Calculated properties

When an O atom (bonded to 3 In and 1 Zn; 2.72 Å from the defect) at an O vacancy holding two H (charge 0; as two H on metals; the missing O was bonded to 2 In and 1 Zn; nearest metals Zn at 2.0 Å, In at 2.2 Å, In at 2.5 Å, Zn at 2.7 Å and In at 3.5 Å) in amorphous indium zinc oxide with an atomic In:Zn ratio of 5:1 is calculated with LAK on r2SCAN geometries (remark: such values missed their lab check; a learned potential made the glass; includes a lasting rearrangement of the glass), the ¹⁷O quadrupole coupling C_Q (eQV_zz/h) is 1.94 MHz.
We ran CCSD(T)//ωB97X-D3(BJ) on the gas-phase dissociation Mg(EtCp)F → MgF + EtCp (remark: not checked against measurements) and found that its bond dissociation energy at 0 K is 3.53 eV.
When a bilayer of GaSe-type Ga2SSe (S-Ga-Ga-Se from the bottom) on PtSe2 in AbC AccA stacking (stacking order: bottom → top, anions: uppercase, in-plane lattices: strained to match) is calculated with HSE06 on r2SCAN+rVV10 geometries (remark: not checked against measurements), the VB edge position at Γ relative to E_vac on the upper side is -5.744 eV, the VBM weight on layer 1 from the bottom is 100 %, the VBM weight on layer 2 from the bottom is 0.00 %, the CB minimum w.r.t. the vacuum above the top surface (k at 0.44 of Γ→M) is -3.799 eV, the share of the CBM partial charge density in layer 1 from the bottom is 96 % and the share of the CBM partial charge density in layer 2 from the bottom is 4 %.
When gaseous MoCl5(OSiMe3) (name: pentachloro(trimethylsiloxo)molybdenum) is calculated with PBE0-D3(BJ)//ωB97X-D3(BJ) (remark: not checked against measurements; the ion is at best metastable), the adiabatic ionization energy is 9.14 eV.
When gaseous ZrOI (name: iodooxozirconium) is calculated with binary-encounter-Bethe (BEB) theory on G0W0 levels//ωB97X-D3(BJ) (remark: not checked against measurements), the total electron-impact ionization cross section at 8 eV is 0.153 Å², the total electron-impact ionization cross section at 10 eV is 0.646 Å², the total electron-impact ionization cross section at 12 eV is 2.09 Å², the total electron-impact ionization cross section at 15 eV is 4.58 Å², the total electron-impact ionization cross section at 20 eV is 7.57 Å² and the total electron-impact ionization cross section at 30 eV is 10.9 Å².
When a bilayer of GaSe-type Ga2SSe (Se-Ga-Ga-S from the bottom) on SnS2 with its upper layer shifted 5/12 of the cell's long diagonal from AbC CbbC stacking (bottom-up site labels, anion sites upper case, layers lattice-matched by strain, AbC AccA located at 1/3) is calculated with r2SCAN+rVV10 (remark: not checked against measurements), the energy relative to AbC AccA stacking is 8.74 meV per unit cell, the interlayer distance between facing atomic planes is 3.256 angstrom and the potential step (top vacuum minus bottom vacuum) is -158.0 mV.
We ran r2SCAN-D4/SMD//B3LYP-D4 on aqueous W-O scission with HF as the etching species (WO2(OH)-OWO2OH cluster for WO3) (6 extra explicit H2O, [etchant] = 1 M, incoming ligand coordinates to the metal first) (remark: this method missed its lab check; includes the metal's uptake of water; the metal may hold too few waters; forms with a further bridge, which can be much lower, were left out) and found that its Gibbs energy ΔG of the post-reactive complex relative to the reactants at infinite separation (25 °C) is -58.4 kJ/mol.
When interstitial B in the coincidence interface of NiSi2(111), terminated by Si, with TiN(111), terminated by N (minimum-energy interstitial site, 1 solute atom/0.88 nm², supercell matching 7:12 surface cells, rotation θ = 10.9°, ε(TiN) = -2.8%, -2.8%) is calculated with r2SCAN meta-GGA (remark: not checked against measurements; an idealized interface, with no sites tried inside the TiN), the ΔE for moving the solute from an interstitial site in bulk NiSi2 to the segregation site (negative = downhill) is -3.76 eV.
When Ag impurity at the Σ7 (321)[-111] symmetric tilt grain boundary of face-centered cubic Rh (solute concentration at the boundary of 1 atom/0.81 nm²) is calculated with r2SCAN meta-GGA (remark: not checked against measurements; the host has moments that may be an artifact), the E_seg^FS (substitutional site in bulk Rh → as-cleaved surface site, negative = bound) is -1.10 eV.
We ran optB88-vdW//rev-vdW-DF2 on SiI4(a) → SiI3(a) + I(a) on the Si-terminated (110) face of Mo5Si3 (remark: the same calculation in rev-vdW-DF2 missed its lab check; the barrier may be too low, as DFT didn't follow the whole path; it probably has a faster way to split) and found that its energy barrier for the surface reaction from the adsorbed initial state is 0.28 eV and its transition-state energy relative to the gas-phase reactant is -2.40 eV.
When SiBrI3* → SiI3* + Br* on Si-terminated HfSi(210) (b < c < a) is calculated with r2SCAN+rVV10//rev-vdW-DF2 (remark: the same calculation in rev-vdW-DF2 missed its lab check; it probably has a faster way to split; a reactant or product has no intact minimum), the transition-state energy relative to the gas-phase reactant is -3.08 eV.
We ran RPBE on diffusion of the pair of substitutional As and a vacancy on Si sites along the Σ5 (310)[001] symmetric tilt grain boundary in fluorite NiSi2 (remark: not checked against measurements; a lower path may exist) and found that its barrier height for diffusive migration along [001] is 1.52 eV, its barrier height for diffusive migration along [1-30] is 1.68 eV, its lowest-direction migration energy relative to bulk is 0.23 eV and its migration barrier in the easiest direction minus the bulk's, plus the segregation energy is -0.20 eV.
When Mn on Mg's site in MgZnO2 (Pmc21) (an ordered alloy, with the pure elements as reservoirs) is calculated with HSE06 hybrid DFT (remark: a hybrid suits this metal reservoir poorly; not checked against measurements), the formation energy (EF = Eg/2) is 1.20 eV, the most stable charge state with the Fermi level at midgap is 0.00 e, the defect formation energy of the +2 charge state for EF at the valence band edge is -1.05 eV, the defect formation energy of the +1 charge state for EF at the valence band edge is -0.47 eV and the defect formation energy of the 0 charge state for EF at the valence band edge is 1.20 eV.
When H at an interstitial site in Ge (at the measured lattice, charge 0, spin 1/2, about D3d symmetry, nucleus: Ge with 4 Ge at 2.45 Å, 6.95 Å from the atom with the most spin, mean of 6 alike) is calculated with DD-PBE0 on HSE06 geometries (remark: this charge is never the stable one; probably depends on the cell's size), the net unpaired spin inside the atomic Voronoi polyhedron is 0.004 electrons.
We ran r2SCAN meta-GGA on an O atom (bonded to 2 In and 1 Zn; 3.31 Å from the defect) at interstitial H (charge +1; as a hydroxyl; nearest metals In at 2.5 Å, In at 2.5 Å, In at 2.7 Å, Zn at 3.0 Å and In at 3.3 Å) in amorphous In-Ga-Zn oxide (In:Ga:Zn = 2:1:2) (remark: not checked against measurements; a learned potential made the glass; without the cell's charged background, about 0.2 eV higher per unit of positive charge; with the core hole its sign may differ) and found that its O 1s binding energy shift in the initial-state approximation, relative to the O mean in the pristine film is -0.57 eV and its initial-state chemical shift of the O 1s XPS binding energy from the same atom's defect-free value is 0.10 eV.
We ran r2SCAN on HSE06 geometries on a F atom occupying an O lattice site complexed with a C atom occupying an O lattice site in monoclinic ZrO2 (charge 0, spin 1/2, on the O site with 4 Zr at a mean 2.21 Å and the O site with 3 Zr at a mean 2.09 Å, about C1 symmetry, nucleus: Zr with 5 O at 2.03 to 2.30 Å, 1 C at 2.20 Å and 1 F at 2.35 Å, 2.2 Å from the atom with the most spin) (remark: this charge is never the stable one) and found that its net unpaired spin inside the atomic Voronoi polyhedron is 0.033 electrons.
We ran HSE06-D3(BJ)//r2SCAN+rVV10 with a ωB97M-V cluster correction on the etch step (*Ge)2(*SiH)Ge• + Cl2(g) → (*Ge)2(*SiH)GeCl + Cl(g) (the dangling bond taking Cl from Cl2) on (100)-oriented Si0.5Ge0.5 with a 2×1 surface whose dimer atoms each carry one H (in-plane cell area of 1.22 nm²) (remark: not checked against measurements; one random arrangement of the alloy; other bonds change too) and found that its desorption energy of the gas-phase product is 1.60 eV.
When H at an interstitial site complexed with F at an interstitial site in GaN (gallium nitride) (net spin moment: 1 μB for charge +1, 0 μB for charge 0, metastable defect configuration for charge 0) is calculated with DD-r2SCAN (remark: the same atoms are lower as another defect; from an extrapolated curve; such values missed their lab check), the Franck–Condon relaxation energy in charge state +1 after a vertical transition from charge state 0 is 1.63 eV and the S (q = +1, from the q = 0 geometry) is 41.
When an excess boron atom in a-Ti42Si8N50 (in one cell, at the highest saddle of the easiest endless path, with nearby atoms N 1.39, Si 1.90, Si 2.14, Ti 2.15 Å away, without zero-point energy) is calculated with RPBE on rescaled r2SCAN geometries (remark: not checked against measurements; the glass itself settled at a site, which makes this unsure; a cell of the glass isn't fully settled; the settled glass's own saddles weren't calculated, which makes the barrier unsure; for H in metallic glasses such barriers are mostly above the measured ones; a learned potential made the glass), the diffusion energy barrier is 2.95 eV.
We ran r2SCAN meta-GGA on intergranular manganese diffusion along the Σ3(112)[1-10] symmetrical tilt boundary in fcc copper (remark: this method missed its lab check) and found that its migration barrier of the Mn_Cu–V_Cu complex in the [1-10] direction is 0.60 eV, its migration barrier of the Mn_Cu–V_Cu complex in the [11-1] direction is 0.87 eV, its Em of the Mn interstitial/interstitialcy along [1-10] is 0.84 eV and its Em of the Mn interstitial/interstitialcy along [11-1] is 0.86 eV.
We ran HSE06 hybrid DFT on a Zr atom occupying an Al lattice site complexed with a Cl atom occupying an O lattice site in corundum (Al2O3) (charge +1, spin 1/2, about C1 symmetry, nucleus: Al with 5 O at 1.77 to 2.03 Å and 1 Cl at 2.13 Å, 4.09 Å from the atom with the most spin) (remark: the isotropic part lacks core polarization) and found that its smallest-magnitude principal value of the ²⁷Al hyperfine tensor is 28.8 MHz, its principal ²⁷Al hyperfine coupling of second-largest magnitude is 29.0 MHz and its ²⁷Al principal hyperfine constant Aii (largest in magnitude) is 34.2 MHz.
When a Zn atom (bonded to 4 O; 3.47 Å from the defect) (the lower in coupling of 2 such) at an O vacancy (charge 0; the missing O was bonded to 2 Ga and 2 Zn; nearest metals Ga at 1.5 Å, Ga at 1.6 Å, Zn at 2.5 Å, Zn at 2.8 Å and Zn at 3.3 Å) in amorphous multicomponent oxide with In, Ga and Zn cations in a mole ratio of 1:1:4 is calculated with LAK on r2SCAN geometries (remark: such values missed their lab check; a learned potential made the glass; includes a lasting rearrangement of the glass), the zinc-67 quadrupolar coupling C_Q is -8.0 MHz.
We ran r2SCAN meta-GGA on one B atom captured by the Si monovacancy in Ni2Si (nickel silicide) (#62) (B coordinated by 9 Ni) and found that its shortest boron-nickel distance is 2.06 angstrom and its B offset from the closest perfect-lattice Si position (a vacancy) is 0.12 angstrom.
When a Cl atom occupying a C lattice site complexed with a B atom occupying a C lattice site in 4H-SiC (#186) (4H polytype, charge 0, on the C site with 4 Si at 1.88 to 1.90 Å and the C site with 4 Si at 1.89 Å, atom: Cl with 4 Si at 2.22 to 2.60 Å, part of the defect) is calculated with HSE06 ΔSCF on r2SCAN geometries (remark: such values missed their lab check, which had only other elements), the Cl 2p core-level binding energy shift relative to substitutional Cl on the C site in charge state +3 is -1.66 eV.